Computed values

formula & case & functional & remark & result \\
\hline
non-crystalline SiO₂ carrying 4.1 OH per nm² of surface & C atom (in a molecule with no bond to the surface; bonded to 3 H and C) of intact adsorbed HexSH, adsorption density 0.69 nm⁻² & r2SCAN ΔSCF on r2SCAN+rVV10 geometries & its lab check passed, but had no case like this; one small patch, and a learned potential made the glass; the surface is metastable, as it has a lower form & C 1s BE (vs. E_vac of the adsorbate-free surface, one-point calibration to experiment) 289.57 eV \\
1 ML H(fcc)/Ru(0001) & C atom (bonded to 3 H and N; one of 8 alike) of intact adsorbed Zr(NMe2)4, adsorption density 0.99 nm⁻² & r2SCAN ΔSCF on r2SCAN+rVV10 geometries & its lab check passed, but had no case like this; partly dissociated, with a bond stretched by over 18%; a bond of the surface opens & C 1s XPS peak position on a Fermi-referenced binding-energy scale calibrated with one measured line 285.26 eV \\
non-crystalline HfO₂ carrying 6.7 OH per nm² of surface & C atom (bonded to O and 2 C; one of 2 alike) of intact adsorbed acetylacetone (enol), adsorption density 0.84 nm⁻² & r2SCAN ΔSCF on r2SCAN+rVV10 geometries & its lab check passed, but had no case like this; one small patch, and a learned potential made the glass; less sure, as electrons probably drifted into a level that the hole pulls down & C 1s BE (vs. E_vac of the adsorbate-free surface, one-point calibration to experiment) 292.30 eV \\
non-crystalline Al₂O₃ carrying 7.2 OH per nm² of surface & C atom (bonded to 2 H, C and Al; C-C 1.54 Å, C-Al 1.99 Å; one of 2 alike) of intact adsorbed AlEt3, adsorption density 0.90 nm⁻² & PBEsol ΔSCF on r2SCAN+rVV10 geometries & its lab check passed, but had no case like this; one small patch, and a learned potential made the glass; the surface is metastable, as it has a lower form & C 1s BE (vs. E_vac of the adsorbate-free surface, one-point calibration to experiment) 287.94 eV \\
bare Mo(110) surface & C atom (bonded to H and 2 C, and to 2 Mo of the surface) of intact adsorbed PhSH, adsorption density 0.89 nm⁻² & PBEsol ΔSCF on r2SCAN+rVV10 geometries & its lab check passed, but had no case like this; at best metastable, as a reacted form is lower & C 1s XPS peak position on a Fermi-referenced binding-energy scale calibrated with one measured line 284.75 eV \\
gaseous tetrakis(ethylmethylamido)zirconium (Zr(NEtMe)4) & C atom (bonded to 2 H, N and C; one of 4 alike), in the isolated-molecule limit & RPBE ΔSCF on r2SCAN+rVV10 geometries & its lab check passed, but lacked some of these elements & C 1s core-electron binding energy (CEBE) relative to vacuum after calibration to a single measured line 290.70 eV; E_B(C 1s) − E_B(C 1s of C bonded to 4 H in gas-phase CH₄) -0.14 eV \\
bare Ir(111) surface & C atom (in C2H6N; bonded to 3 H and N; one of 2 alike) of the adsorbed product of the step SiMe3* → SiMe2* + Me* (earlier: SiMe3(NMe2) dissociates at its bond to NMe2), adsorption density 0.98 nm⁻² & RPBE ΔSCF on r2SCAN+rVV10 geometries & its lab check passed, but had no case like this; the product may have lower forms & C 1s XPS peak position on a Fermi-referenced binding-energy scale calibrated with one measured line 284.93 eV \\
gaseous isopropoxodimethylindium (InMe2(OiPr)) & C atom (bonded to H, O and 2 C), in the isolated-molecule limit & RPBE ΔSCF on r2SCAN+rVV10 geometries & its lab check passed, but lacked some of these elements & C 1s core-electron binding energy (CEBE) relative to vacuum after calibration to a single measured line 291.24 eV; E_B(C 1s) − E_B(C 1s of C bonded to 4 H in gas-phase CH₄) 0.40 eV \\